compound	space group	case	theory	remark	result
monoclinic HfO2	P21/c	vacancy of O, on the O site with 3 Hf neighbours at a mean 2.08 Å, net spin 0 μB at charge +2 and 1 μB at charge +1	HISS + one-dimensional multiphonon theory with HSE06 coupling	other routes probably dominate; such values missed their lab check badly, and real capture can be far faster	direct multiphonon capture cross-section at 300 K (electron capture at charge +2) 1.1e-16 cm²
beta-Si3N4	-	point defect Mn_Si, μ_tot(q = +1) = 2 μB, μ_tot(q = 0) = 3 μB	r2SCAN + one-dimensional multiphonon theory with HSE06 coupling	from an extrapolated curve; such values missed their lab check badly, and real capture can be far faster	direct multiphonon capture cross-section at 300 K (hole capture at charge 0) 4.1e-15 cm²
wurtzite AlN	P63mc	interstitial C, net spin 1 μB at charge -1 and 0 μB at charge -2, in a metastable form at charge -1	r2SCAN + one-dimensional multiphonon theory with HSE06 coupling	such values missed their lab check badly, and real capture can be far faster	direct multiphonon capture cross-section at 300 K (electron capture at charge -1) 1.4e-21 cm²
alpha-quartz SiO2	No. 154	point defect Cd_Si, μ_tot(q = 0) = 0 μB, μ_tot(q = -1) = 1 μB	HISS + one-dimensional multiphonon theory with HSE06 coupling	it has rearranged away from the named sites; a lower electronic state was found; the carrier changes its orbital on the way; one vibration describes it poorly; near or past the s-wave limit, so it only shows fast capture; such values missed their lab check badly, and real capture can be far faster	direct multiphonon capture cross-section at 300 K (hole capture at charge -1) 3.6e-12 cm²
β-Ga2O3	-	point defect N_O, 3-fold Ga-coordinated O site, mean distance 1.91 Å, total magnetic moment 1 μB for q = +2 and 0 μB for q = +1, metastable configuration for q = +1	HISS + one-dimensional multiphonon theory with HSE06 coupling	the host also self-traps holes; the repulsion is overstated; such values missed their lab check badly, and real capture can be far faster	direct multiphonon capture cross-section at 300 K (hole capture at charge +1) 4.6e-21 cm²
wurtzite GaN	No. 186	Va_N–Ca_Ga, μ_tot(q = +2) = 0 μB, μ_tot(q = +1) = 1 μB	r2SCAN + one-dimensional multiphonon theory with HSE06 coupling	such values missed their lab check badly, and real capture can be far faster	direct multiphonon capture cross-section at 300 K (hole capture at charge +1) 3.2e-18 cm²
InGaZnO4	No. 10	point defect Va_Zn, cation-ordered structure, total magnetic moment 0 μB for q = 0 and 1 μB for q = -1, metastable configuration at q = 0	HISS + one-dimensional multiphonon theory with HSE06 coupling	one charge is never the lowest (negative U); may be a broken-symmetry spin state; the carrier changes its orbital on the way; from an extrapolated curve; near or past the s-wave limit, so it only shows fast capture; such values missed their lab check badly, and real capture can be far faster	direct multiphonon capture cross-section at 300 K (hole capture at charge -1) 1.2e-12 cm²
4H-SiC	-	point defect H_i, N↑ − N↓ equivalent to 1 μB at q = 0 and 0 μB at q = -1, higher-lying local minimum at q = -1	r2SCAN + one-dimensional multiphonon theory with HSE06 coupling	one charge is never the lowest (negative U); from an extrapolated curve; other routes probably dominate; such values missed their lab check badly, and real capture can be far faster	direct multiphonon capture cross-section at 300 K (hole capture at charge -1) 3.1e-18 cm²
diamond cubic Si	No. 227	point defect Ge_i, N↑ − N↓ equivalent to 1 μB at q = +1 and 0 μB at q = 0, higher-lying local minimum at q = +1	r2SCAN + one-dimensional multiphonon theory with HSE06 coupling	one charge is never the lowest (negative U); one vibration describes it poorly; from an extrapolated curve; other routes probably dominate; such values missed their lab check badly, and real capture can be far faster	direct multiphonon capture cross-section at 300 K (electron capture at charge +1) 1.6e-16 cm²
zinc-blende SiGe	F-43m	vacancy of Ge, an ordered alloy, net spin 0 μB at charge 0 and 1 μB at charge -1	HISS + one-dimensional multiphonon theory with HSE06 coupling	the same atoms are lower as another defect; a lower electronic state was found; the spin is unsure; from an extrapolated curve; such values missed their lab check badly, and real capture can be far faster	direct multiphonon capture cross-section at 300 K (electron capture at charge 0) 7.6e-19 cm²